DFT results

D022 NbAl3 [I4/mmm], +0.75% shear strain between [100] and [001]; HISS; N(E) within ~0.2 eV of E_F: 0.114 states/eV per atom; strain-induced change in total energy: 0.339 meV atom⁻¹; shear stress: 0.928 GPa
Tl6WO12 [R-3]; revPBE0; calculated E_g (direct): 2.099 eV; median optical transition energy E_med: 6.761 eV
VPt2S4Te2 [C2/m]; r2SCAN+D3(BJ); N(E) within ~0.2 eV of E_F: 0.314 states/eV per atom; largest local magnetic moment (spin contribution): 1.596 μB
Li3Y3Pd2PtSi3 [Imm2]; PET-OMAD-S (machine-learned potential); V/N: 16.4 Å³ per atom
GeBi2Sb2Se7 [P-3m1]; TASK; calculated E_g (direct): 0.828 eV
C22H8NiO6S12 [P21/c]; rVV10 (remark: without LO-TO splitting); highest Γ-point phonon frequency: 3158 cm^-1
TaNbMn2Cr2 [Imm2]; PET-OMat-S (machine-learned potential); bulk modulus K: 211 GPa
CrPt4Zn [P4/mmm]; PET-OMat-S (machine-learned potential) (remark: not the ground state); bulk modulus K: 198 GPa
LuNi3Si2 [P6/mmm], biaxial ε_∥ = +1.5%, (0001) plane; DFT (r2SCAN); strain perpendicular to the (0001) plane: -0.959 %
PbHfSiO5 [C2/c], +1.5% biaxial strain in the (100) plane, other dimensions held; hybrid DFT (HSE06); calculated E_g (direct): 4.918 eV; hole effective mass (harmonic mean over directions): 1.277 m0
LaY2Co2B2O3 [I4/mmm]; DFT-PBEsol; calculated band-gap energy: 0.00 eV
CrVZrN3 [P3m1], +1.5% biaxial strain in the (0001) plane, other dimensions held; DFT (r2SCAN) (remark: doubtful); orbital magnetic moment of the most magnetic element: -0.021 μB; strain-induced change in total energy: 8.141 meV atom⁻¹; average in-plane stress (σ_xx + σ_yy)/2 (tensile > 0): 8.012 GPa
Ca4SiGe3 [Cm]; hybrid DFT (HSE06); calculated band-gap energy: 0.00 eV
CdGePSb [C2]; DFT (r2SCAN); calculated band-gap energy: 0.18 eV
ZnSiO3 ilmenite, ε_biax = +2% in the (10-10) plane, all other strains zero; DFT (r2SCAN); electron effective mass: 0.34 m0
Ca2Sc3Se6 [C2/m]; MACE-MPA-0 (machine-learned potential); Voigt–Reuss–Hill shear modulus: 32.60 GPa; VRH-averaged elastic modulus E: 79.00 GPa; Poisson's ratio from the Hill-averaged bulk and shear moduli: 0.211; polycrystalline longitudinal elastic wave velocity v_l: 4.611 km s⁻¹; aggregate shear-wave velocity V_S: 2.789 km s⁻¹; elastic-constant Debye temperature T_D: 314.7 K